Computed values

[r²SCAN+rVV10] t-phase HfO2 (P42/nmc) with 3.12% Ca (cation-site basis) and 1.56% compensating O vacancies (O-site basis), polar-phase (001) in-plane lattice, ε_∥ = 0%, this phase in its lowest-energy epitaxial orientation, single quasirandom Hf31CaO63 supercell (remark: not checked against measurements): shortest pseudocubic lattice parameter = 5.021 angstrom, median of the three pseudocubic lattice parameters = 5.061 angstrom, longest pseudocubic lattice constant = 5.235 angstrom
[DFT (PBEsol)] P21/c monoclinic phase of HfO2 with Gd dopants at 6.25% of cation sites and charge-neutralizing O vacancies at 1.56% of sites, polar-phase (111) in-plane lattice, ε_∥ = -1%, this phase in its lowest-energy epitaxial orientation, single quasirandom Hf30Gd2O63 supercell (remark: not checked against measurements; the monoclinic phase is strongly distorted): shortest pseudocubic lattice parameter = 5.070 angstrom, median of the three pseudocubic lattice parameters = 5.163 angstrom, longest pseudocubic lattice constant = 5.350 angstrom
[r²SCAN+rVV10] antipolar orthorhombic HfO2 (Pbca) with 12.5 cat.% Gd, 6.25 cat.% Ge and charge-compensating oxygen vacancies (3.12% of O sites), no applied stress, one SQS realization with cell contents Hf26Gd4Ge2O62 (remark: not checked against measurements; a more distorted form of the stress-free antipolar phase is lower): shortest pseudocubic lattice parameter = 5.035 angstrom, median of the three pseudocubic lattice parameters = 5.104 angstrom, longest pseudocubic lattice constant = 5.234 angstrom
[r²SCAN+rVV10] (Al, V) co-doped monoclinic ZrO2 (P21/c) with 6.25% Al and 6.25% V on the cation sites, no applied stress, one SQS realization with cell contents Zr28Al2V2O64 (remark: not checked against measurements): shortest pseudocubic lattice parameter = 5.106 angstrom, median of the three pseudocubic lattice parameters = 5.130 angstrom, longest pseudocubic lattice constant = 5.344 angstrom
[r²SCAN+rVV10] (La, W) co-doped monoclinic ZrO2 (P21/c) with 6.25% La and 3.12% W on the cation sites, no applied stress, one SQS realization with cell contents Zr29La2WO64 (remark: not checked against measurements): shortest pseudocubic lattice parameter = 5.160 angstrom, median of the three pseudocubic lattice parameters = 5.265 angstrom, longest pseudocubic lattice constant = 5.303 angstrom
[DFT-LDA] polar orthorhombic (Pca21) ZrO2 with Ce on 6.25% of the cation sites, polar-phase (001) in-plane lattice, ε_∥ = -2%, this phase in its lowest-energy epitaxial orientation, single quasirandom Zr30Ce2O64 supercell (remark: not checked against measurements): shortest pseudocubic lattice parameter = 4.942 angstrom, median of the three pseudocubic lattice parameters = 5.124 angstrom, longest pseudocubic lattice constant = 5.252 angstrom
[DFT-LDA] Si-doped m-Hf0.5Zr0.5O2 (P21/c), 6.25 cat% Si, polar-phase (001) in-plane lattice, ε_∥ = -3%, this phase in its lowest-energy epitaxial orientation, single quasirandom Hf15Zr15Si2O64 supercell (remark: not checked against measurements; the monoclinic phase is strongly distorted): shortest pseudocubic lattice parameter = 4.830 angstrom, median of the three pseudocubic lattice parameters = 5.070 angstrom, longest pseudocubic lattice constant = 5.387 angstrom
[r2SCAN meta-GGA] polar orthorhombic (Pca21) ZrO2 with Gd on 6.25% of the cation sites and compensating vacancies on 1.56% of the O sites, clamped to the polar phase's (001) plane at +3% biaxial strain, in its own lowest orientation, one quasi-random Zr30Gd2O63 cell (remark: not checked against measurements): shortest pseudocubic lattice parameter = 5.011 angstrom, median of the three pseudocubic lattice parameters = 5.252 angstrom, longest pseudocubic lattice constant = 5.451 angstrom
[DFT-LDA] polar orthorhombic (Pca21) HfO2 with Mg on 3.12% of the cation sites and compensating vacancies on 1.56% of the O sites, polar-phase (001) in-plane lattice, ε_∥ = +1%, this phase in its lowest-energy epitaxial orientation, single quasirandom Hf31MgO63 supercell (remark: not checked against measurements): shortest pseudocubic lattice parameter = 4.950 angstrom, median of the three pseudocubic lattice parameters = 5.025 angstrom, longest pseudocubic lattice constant = 5.226 angstrom
[DFT-LDA] tetragonal polymorph of Hf0.5Zr0.5O2 (P42/nmc) with titanium replacing 6.25% of the host cations, polar-phase (111) in-plane lattice, ε_∥ = +3%, this phase in its lowest-energy epitaxial orientation, single quasirandom Hf15Zr15Ti2O64 supercell (remark: not checked against measurements; the tetragonal cell is distorted, and is tetragonal only on average): shortest pseudocubic lattice parameter = 5.040 angstrom, median of the three pseudocubic lattice parameters = 5.060 angstrom, longest pseudocubic lattice constant = 5.187 angstrom
[r²SCAN+rVV10] tetragonal (P42/nmc) HfO2 with Y on 3.12% of the cation sites, Gd on 3.12% of the cation sites and compensating vacancies on 1.56% of the O sites, stress-free, one quasi-random Hf30YGdO63 cell (remark: not checked against measurements): shortest pseudocubic lattice parameter = 5.068 angstrom, median of the three pseudocubic lattice parameters = 5.076 angstrom, longest pseudocubic lattice constant = 5.156 angstrom
[r2SCAN meta-GGA] antipolar orthorhombic (Pbca) HfO2 with Sc on 6.25% of the cation sites and F on 3.12% of the anion sites, stress-free, one quasi-random Hf30Sc2O62F2 cell (remark: not checked against measurements): shortest pseudocubic lattice parameter = 5.006 angstrom, median of the three pseudocubic lattice parameters = 5.068 angstrom, longest pseudocubic lattice constant = 5.227 angstrom